First-principles data

| Compound | System | Method | Remark | Result |
|---|---|---|---|---|
| ZrO2(001) (monoclinic, hydroxylated, bridging OH at 7.5 nm⁻²) | adsorbed product of the step O-H* + Zr(NEtMe)4 → O-Zr(NEtMe)3* + HNEtMe, coverage 0.93 per nm² | r2SCAN on r2SCAN+rVV10 geometries | the product may have lower forms | ΔE_vac relative to the adsorbate-free surface -0.54 eV |
| gas-phase dissociative ionization e⁻ + SnMe3(NiPr2) → SnMe3⁺ + NiPr2 + 2 e⁻ | - | r2SCAN-D4//ωB97X-D3(BJ) | not checked against measurements | thermochemical threshold at 0 K 8.74 eV |
| Zr-doped wurtzite Al0.75Sc0.25N with Zr on 6.25% of cation sites and charge-compensating vacancies on 2.08% of cation sites | (0001) film at +2% biaxial strain, one quasi-random Al32Sc12Zr3N48 cell, lowest unconstrained path found for polarization reversal in 48 formula units | r2SCAN | not checked against measurements | switching barrier E_b 40.1 meV per formula unit |
| MgZnO2 (Pmc21) with 6.25% of the O sites occupied by H (2.6×10²¹ cm⁻³) | ordered alloy, periodic array of neutral dopants, site beside 2 Mg and 2 Zn, at the undoped r2SCAN lattice, site symmetry m, no spin-orbit coupling | LAK on r2SCAN geometries | not checked against measurements; another form is close in energy, and other methods may prefer it; the Fermi level is uncertain | Fermi energy E_F above the conduction-band minimum (CBM) 1.050 eV |
| oxygen interstitial near the heterointerface of an amorphous HfO2 film on amorphous InGaZn4O7 | 0.1 Å into the amorphous InGaZn4O7 from interface 2, bonded to 2 O at charge +2, bonded to 1 Ga + 1 Hf + 1 Zn at charge -2 | TASK | one site in one model; the glass itself may hold the carrier; not converged with the cell's size; the same calculation in HSE06 missed its lab check | ε(0/-2) − E_VBM, a-InGaZn4O7 0.64 eV |
| a-InGaO (In:Ga = 1:5) | O atom (bonded to 1 In and 2 Ga; 3.55 Å from the defect) at interstitial H (charge +1; as a hydroxyl; nearest metals Ga at 2.5 Å, In at 2.6 Å, Ga at 2.6 Å, Ga at 2.7 Å and In at 2.8 Å) | r2SCAN | such values missed their lab check; a learned potential made the glass | ¹⁷O quadrupole coupling C_Q (eQV_zz/h) 4.99 MHz; asymmetry parameter of the nuclear quadrupole interaction 0.59 |
| gas-phase protolysis TiCpCl3 + HCOOH → Ti(HCOO)Cl3 + CpH | - | PW6B95-D3(BJ)//ωB97X-D3(BJ) | the same calculation in ωB97M-V missed its lab check on activation energies | 298 K activation enthalpy for the singlet channel measured from the separated-reactant asymptote 133.7 kJ/mol |
| Si(100)-2×1 fully covered by H-Si-Si-H dimers | one impact of a neutral 50 eV Ar atom, incident at 75° from the normal, on a line that passes 1.98 Å from H 1.4 Å above the top and 1.01 Å from H 1.4 Å above the top, slab at 0 K, depths below the host's highest atom, negative above it | r2SCAN molecular dynamics | one trajectory, not a mean | kinetic energy of the impinging particle at a simulation time of 234 fs 30.28 eV |